According to r2SCAN+rVV10, GaSnS3 (P21) has a volume per atom of 23.0 Å3/atom.

At the r2SCAN meta-GGA level, La2Ni6AlSi (C2/m) shows an aluminum 3p occupation number per atom of 2.4, a centre of gravity of the occupied Al 3p states with respect to the Fermi energy of -2.87 eV, a silicon 3p occupation number per atom of 3.1 and a centre of gravity of the occupied Si 3p states with respect to the Fermi energy of -3.68 eV.

At the r2SCAN+U level, Am2TaVO6 (P21/c) shows a DOS at the Fermi level (SOC included) of 0.91 per eV per atom.

According to r2SCAN meta-GGA, WMoCr2 (Fm-3m) has an unsigned on-site spin magnetic moment (W, w/ SOC) of 0.21 Bohr magnetons, an unsigned on-site spin magnetic moment (Mo, w/ SOC) of 0.25 Bohr magnetons, an unsigned on-site spin magnetic moment (Cr, w/ SOC) of 0.42 Bohr magnetons and a net μ_spin (SOC) of 0.27 μB per formula unit.

According to r2SCAN meta-GGA, La2Co3 (Immm) has a free-carrier plasma frequency of 2.54 eV, a Fermi-surface rms average of vF of 2.91 ×10⁵ m/s, a ρλ of 24.4 ×10⁻¹⁶ Ω m², an ωp,min of 2.07 eV, a maximum plasma frequency of 2.88 eV and a resistivity × MFP along the best axis of 19.7 ×10⁻¹⁶ Ω m².

At the r2SCAN meta-GGA level, nickel hexacyanoplatinate (Fm-3m) shows a second-order elastic constant C11 of 139 GPa, a second-order elastic constant C12 of 24.5 GPa and a second-order elastic constant C44 of 6.4 GPa.

At the HSE06 hybrid DFT level, PbNbF7 (P21/m) shows a calculated direct gap Eg^dir of 5.99 eV, a calculated Eg (with SOC) of 5.73 eV and a calculated smallest same-k valence-to-conduction gap with SOC of 5.93 eV.

According to r2SCAN+rVV10, BSF (P21/m) has a shear modulus of 12.1 GPa, a Young's modulus E of 30.7 GPa, a ν of 0.27, a ρ_calc of 2.30 g/cm3, a bulk modulus of 14.6 GPa and a universal anisotropy factor AU of 14.

At the r2SCAN+U+rVV10 shifted to the HSE06 gap level, RbCoAlCl6 (C2) shows a static index of refraction (electronic only) of 1.68, an electronic contribution to the dielectric constant of 2.81, a refractive index at 589 nm of 1.70, a long-wavelength Δn of 0.017, a birefringence Δn at 589 nm of 0.019 and a reciprocal dispersive power of 45.

At the r2SCAN meta-GGA level, Ta4Fe7Ge6 (Im-3m) shows a Ge NQCC (absolute value) of 15.5 MHz and a highest nuclear quadrupole resonance frequency of germanium of 2.58 MHz.

According to r2SCAN shifted to the HSE06 gap, Sm3Si6N11 (P4bm) has an ordinary index no at 589 nm (E ⊥ c) of 2.24 and a nc(589 nm) of 2.19.

At the r2SCAN meta-GGA level, Rh2Pd4Pt5 (C2/m) shows an average Bader volume per Rh atom of 13.9 Å³, an average Bader volume per Pd atom of 14.1 Å³ and an average Bader volume per Pt atom of 16.1 Å³.

According to r2SCAN+rVV10, tantalum pentafluoride (C2/c) has a zz component of the Ta electric-field-gradient tensor in its principal axis system of 66.6 ×10²¹ V/m², a Ta quadrupolar asymmetry parameter ηQ of 0.03, a Ta NQCC (absolute value) of 5104 MHz and a highest nuclear quadrupole resonance frequency of tantalum of 1094 MHz.

At the r2SCAN+rVV10 level, LaSnSb2 (P4/nmm) shows a heat of formation of -0.67 eV atom⁻¹.

According to r2SCAN meta-GGA, Mg2Cu2Zn (C2/c) has a compression modulus of 74 GPa.

According to r2SCAN meta-GGA, TaWRh6 (P4/mmm) has a tantalum 5d occupation number per atom of 3.7, a centre of gravity of the occupied Ta 5d states with respect to the Fermi energy of -3.58 eV, a tungsten 5d occupation number per atom of 4.7, a centre of gravity of the occupied W 5d states with respect to the Fermi energy of -3.76 eV, a rhodium 4d occupation number per atom of 8.2 and a centre of gravity of the occupied Rh 4d states with respect to the Fermi energy of -3.33 eV.